Simulation summary

alpha-quartz silicon dioxide, Os_Si center, charge +1, spin 1/2, about C2 symmetry, nucleus: Si with 4 O at 1.60 to 1.62 Å, 5.56 Å from the atom with the most spin, mean of 2 alike by HSE06 (remark: the isotropic part lacks core polarization) -> weakest principal silicon-29 hyperfine coupling -0.17 MHz, ²⁹Si principal hyperfine coupling constant (intermediate in magnitude) -0.20 MHz, largest-magnitude principal value of the ²⁹Si hyperfine tensor -0.53 MHz
diamond cubic Si (Fd-3m), Zn on Si's site next to interstitial Cu, charge +1, spin 1, about C3v symmetry, nucleus: Si with 4 Si at 2.35 to 2.37 Å, 2.35 Å from the atom with the most spin, mean of 6 alike by HSE06 (remark: the ground state is unsure; probably depends on the cell's size; the isotropic part lacks core polarization) -> weakest principal silicon-29 hyperfine coupling 1.52 MHz, ²⁹Si principal hyperfine coupling constant (intermediate in magnitude) 2.03 MHz, largest-magnitude principal value of the ²⁹Si hyperfine tensor -3.83 MHz
β-silicon nitride (P63/m, No. 176), Fe_i center, charge +2, spin 2, about Ci symmetry, nucleus: Si with 4 N at 1.72 to 1.78 Å, 3.47 Å from the atom with the most spin, mean of 2 alike, the 2nd highest in isotropic coupling's size of 3 such by HSE06 (remark: the isotropic part lacks core polarization) -> weakest principal silicon-29 hyperfine coupling -0.07 MHz, ²⁹Si principal hyperfine coupling constant (intermediate in magnitude) 0.08 MHz, largest-magnitude principal value of the ²⁹Si hyperfine tensor -1.08 MHz
4H-silicon carbide, B_Si-O_i, 4H polytype, charge 0, spin 1/2, on the hexagonal site of Si, about C1 symmetry, nucleus: Si with 4 C at 1.82 to 1.89 Å, 1.82 Å from the atom with the most spin, mean of 2 alike by HSE06 (remark: the isotropic part lacks core polarization) -> weakest principal silicon-29 hyperfine coupling 31.0 MHz, ²⁹Si principal hyperfine coupling constant (intermediate in magnitude) 32.5 MHz, largest-magnitude principal value of the ²⁹Si hyperfine tensor 34.5 MHz